Calculated properties

crystal & space group & system & theory & remark & result & measured \\
\hline
Mg2V3O8 (magnesium vanadium oxide) & C2/m & - & WC & - & density of states within about 0.4 eV of the Fermi energy 0.274 states/eV per atom; spin polarisation near the Fermi level 52.28 %; maximum local spin moment 0.757 μB & - \\
Hf4TeSe3 & C2 & under biaxial strain of +0.8% in the (010) plane & PET-OMAD-S (machine-learned potential) & - & mean atomic volume 20 Å^3/atom & - \\
Kr & Fm-3m & - & HSE06+D3 & - & bulk modulus 2 GPa & Kr (fcc, Fm-3m): bulk modulus 3.5 GPa \\
AgAu5In4Sb4 (silver gold indium antimonide) & P-1 & under biaxial strain of +0.5% in the (100) plane & MACE-MPA-0 (machine-learned potential) & - & mean atomic volume 25 Å^3/atom & - \\
InGaSbAs & Cm & 1.5 GPa & DFT (r2SCAN) & - & calculated band gap 0.0 eV & - \\
Ag2InBiI6 & R3 & - & hybrid DFT (HSE06) & - & calculated band gap 2.4 eV & - \\
intermetallic NiCoSn8 & C222 & fixed NiAuSn8 cell & DFT (PBEsol) & - & calculated band gap 0.0 eV & - \\
Ag4Al3GaTe8 (silver aluminum gallium telluride) & Cm & under uniaxial strain of -4.5% in the [001] direction, other dimensions fixed & DFT (r2SCAN) & - & calculated band gap 0.0 eV & - \\
HfVCr2N2 (hafnium vanadium chromium nitride) & Amm2 & - & DFT (r2SCAN) & doubtful & formation enthalpy -0.8 eV per atom & - \\
intermetallic BaPb2 & P-3m1 & - & DFT (r2SCAN) & - & mean atomic volume 38 Å^3/atom & - \\
V2S5 (vanadium sulfide) & P2_1/m & - & PBEsol+DMFT & - & largest paramagnetic-state d-shell local moment at long times 0.058 μB; maximum instantaneous local moment of a d shell 1.744 μB; mass enhancement factor 1.183 & - \\
TiPt2S2Se4 & P3m1 & 0.5 GPa & r²SCAN+rVV10 & - & mean atomic volume 21 Å^3/atom & - \\